{"compound": "Ga-substituted 3C-SiC (F-43m) at a doping level of 3.0×10²¹ atoms/cm³ (6.25% of C lattice positions)", "system": "r2SCAN cell size and shape kept as before doping, periodically spaced neutral dopants, local point group -43m", "method": "r2SCAN", "remark": "not checked against measurements; the moment in the relaxation may come from a coarse k-mesh", "magnetic moment per dopant atom [Bohr magnetons]": 0.36}
{"compound": "InGaZnO4 (space group R3m) doped with 1.4×10²¹ cm⁻³ Ce on 11.1% of the Ga sites", "system": "host crystal with unmixed Ga and Zn layers at its undoped r2SCAN lattice constants, regularly spaced neutral dopants, without spin-orbit effects", "method": "HSE06 on r2SCAN geometries", "remark": "not checked against measurements", "magnetic moment per dopant atom [Bohr magnetons]": 1, "Ce magnetic moment [Bohr magnetons]": 0.79, "magnetic moment on the atoms neighboring Ce [Bohr magnetons]": -0.04}
{"compound": "3C-SiC (F-43m) with B on 3.12% of the C sites (1.5×10²¹ cm⁻³)", "system": "periodic array of neutral dopants, at the undoped r2SCAN lattice, no spin-orbit coupling", "method": "LAK on r2SCAN geometries", "remark": "not checked against measurements; its carriers are neither clearly free nor bound", "magnetic moment per dopant atom [Bohr magnetons]": 0.64, "B magnetic moment [Bohr magnetons]": 0.10, "magnetic moment on the atoms neighboring B [Bohr magnetons]": 0.06}
{"compound": "SnO2 (P42/mnm) with Nb on 6.25% of the Sn sites (1.7×10²¹ cm⁻³)", "system": "periodic array of neutral dopants, at the undoped r2SCAN lattice, no spin-orbit coupling", "method": "LAK on r2SCAN geometries", "remark": "not checked against measurements; dopant states pin the Fermi level, so the carrier count is an estimate", "magnetic moment per dopant atom [Bohr magnetons]": 0.92, "Nb magnetic moment [Bohr magnetons]": 0.70, "magnetic moment on the atoms neighboring Nb [Bohr magnetons]": -0.05}
{"compound": "niobium-doped SnO2 (space group P42/mnm) with 4.17% of the tin substituted (1.1×10²¹ dopant atoms/cm³)", "system": "neutral dopants arranged periodically, fixed undoped r2SCAN cell, without spin-orbit interaction", "method": "HSE06 on r2SCAN geometries", "remark": "not checked against measurements", "magnetic moment per dopant atom [Bohr magnetons]": 1, "Nb magnetic moment [Bohr magnetons]": 0.76, "magnetic moment on the atoms neighboring Nb [Bohr magnetons]": -0.06}
{"compound": "4.5×10²⁰ cm⁻³ B-doped SiC (polytype 3C, F-43m, C-site dopant fraction 0.926%)", "system": "neutral dopants arranged periodically, fixed undoped r2SCAN cell, without spin-orbit interaction", "method": "LAK on r2SCAN geometries", "remark": "not checked against measurements; its carriers are neither clearly free nor bound", "magnetic moment per dopant atom [Bohr magnetons]": 0.86, "B magnetic moment [Bohr magnetons]": 0.12, "magnetic moment on the atoms neighboring B [Bohr magnetons]": 0.07}
{"compound": "molybdenum-doped SnO2 (space group P42/mnm) with 4.17% of the tin substituted (1.1×10²¹ dopant atoms/cm³)", "system": "neutral dopants arranged periodically, fixed undoped r2SCAN cell, without spin-orbit interaction", "method": "HSE06 on r2SCAN geometries", "remark": "not checked against measurements", "magnetic moment per dopant atom [Bohr magnetons]": 2, "Mo magnetic moment [Bohr magnetons]": 1.70, "magnetic moment on the atoms neighboring Mo [Bohr magnetons]": 0.01}
{"compound": "InGaZnO4 (R3m) with Nb on 11.1% of the Ga sites (1.4×10²¹ cm⁻³)", "system": "crystal with Ga and Zn in separate layers, periodic array of neutral dopants, at the undoped r2SCAN lattice, site symmetry m, no spin-orbit coupling", "method": "TASK on r2SCAN geometries", "remark": "not checked against measurements; another form is close in energy, and other methods may prefer it", "magnetic moment per dopant atom [Bohr magnetons]": 1.03, "Nb magnetic moment [Bohr magnetons]": 0.83, "magnetic moment on the atoms neighboring Nb [Bohr magnetons]": -0.02}
{"compound": "4.5×10²⁰ cm⁻³ Ga-doped SiC (polytype 3C, F-43m, C-site dopant fraction 0.926%)", "system": "neutral dopants arranged periodically, fixed undoped r2SCAN cell, without spin-orbit interaction", "method": "LAK on r2SCAN geometries", "remark": "not checked against measurements", "magnetic moment per dopant atom [Bohr magnetons]": 1, "Ga magnetic moment [Bohr magnetons]": 0.25, "magnetic moment on the atoms neighboring Ga [Bohr magnetons]": 0.16}
{"compound": "In-substituted 3C-SiC (F-43m) at a doping level of 1.8×10²¹ atoms/cm³ (3.7% of C lattice positions)", "system": "neutral dopants arranged periodically, fixed undoped r2SCAN cell, without spin-orbit interaction", "method": "LAK on r2SCAN geometries", "remark": "not checked against measurements", "magnetic moment per dopant atom [Bohr magnetons]": 0.91, "In magnetic moment [Bohr magnetons]": 0.26, "magnetic moment on the atoms neighboring In [Bohr magnetons]": 0.18}
{"compound": "InGaZnO4 (space group R3m) doped with 3.1×10²¹ cm⁻³ W on 25% of the In sites", "system": "host crystal with unmixed Ga and Zn layers at its undoped r2SCAN lattice constants, regularly spaced neutral dopants, without spin-orbit effects", "method": "TASK on r2SCAN geometries", "remark": "not checked against measurements; dopant states pin the Fermi level, so the carrier count is an estimate", "magnetic moment per dopant atom [Bohr magnetons]": 2.98, "W magnetic moment [Bohr magnetons]": 2.38, "magnetic moment on the atoms neighboring W [Bohr magnetons]": -0.07}
{"compound": "3C-SiC (F-43m) with N on 3.12% of the Si sites (1.5×10²¹ cm⁻³)", "system": "periodic array of neutral dopants, at the undoped r2SCAN lattice, site symmetry 3m, no spin-orbit coupling", "method": "HSE06 on r2SCAN geometries", "remark": "not checked against measurements", "magnetic moment per dopant atom [Bohr magnetons]": 1, "N magnetic moment [Bohr magnetons]": 0.20, "magnetic moment on the atoms neighboring N [Bohr magnetons]": 0.29}
{"compound": "C2/m β-Ga2O3 with 4.17% Nb-for-Ga substitution (1.6×10²¹ dopants per cm³)", "system": "periodically repeated neutral dopants, site with 6 O neighbors and point symmetry m, r2SCAN lattice constants of the pristine host, no SOC", "method": "r2SCAN", "remark": "not checked against measurements; dopant states pin the Fermi level, so the carrier count is an estimate", "magnetic moment per dopant atom [Bohr magnetons]": 1.66, "Nb magnetic moment [Bohr magnetons]": 1.26, "magnetic moment on the atoms neighboring Nb [Bohr magnetons]": 0.02}
{"compound": "diamond (Fd-3m) with N on 1.56% of the C sites (2.8×10²¹ cm⁻³)", "system": "periodic array of neutral dopants, at the undoped r2SCAN lattice, site symmetry 3m, no spin-orbit coupling", "method": "TASK on r2SCAN geometries", "remark": "not checked against measurements", "magnetic moment per dopant atom [Bohr magnetons]": 1, "N magnetic moment [Bohr magnetons]": 0.18, "magnetic moment on the atoms neighboring N [Bohr magnetons]": 0.43}
{"compound": "InGaZnO4 (R3m) with Ta on 25% of the Zn sites (3.1×10²¹ cm⁻³)", "system": "crystal with Ga and Zn in separate layers, periodic array of neutral dopants, at the undoped r2SCAN lattice, site symmetry m, no spin-orbit coupling", "method": "TASK on r2SCAN geometries", "remark": "not checked against measurements; another form is close in energy, and other methods may prefer it; dopant states pin the Fermi level, so the carrier count is an estimate", "magnetic moment per dopant atom [Bohr magnetons]": 1.58, "Ta magnetic moment [Bohr magnetons]": 1.03, "magnetic moment on the atoms neighboring Ta [Bohr magnetons]": -0.04}
{"compound": "7.6×10²⁰ cm⁻³ Al-doped SiC (polytype 3C, F-43m, C-site dopant fraction 1.56%)", "system": "neutral dopants arranged periodically, fixed undoped r2SCAN cell, without spin-orbit interaction", "method": "TASK on r2SCAN geometries", "remark": "not checked against measurements", "magnetic moment per dopant atom [Bohr magnetons]": 1, "Al magnetic moment [Bohr magnetons]": 0.15, "magnetic moment on the atoms neighboring Al [Bohr magnetons]": 0.20}